Simulation summary

- RuIr4 [I4/m], (110) surface, 12.8 Å film: SCAN+rVV10 density of electronic states g(E) within roughly 0.2 eV on either side of the Fermi level 0.990 states/eV per atom
- intermetallic Ti$_4$CoZn$_3$(110) surface [P4/mmm], 10.7 Å thick: HSEsol density of electronic states g(E) within roughly 0.2 eV on either side of the Fermi level 0.334 states/eV per atom, spin polarization ratio near the Fermi energy 3.58 %, highest spin magnetic moment among all atomic sites 1.819 μB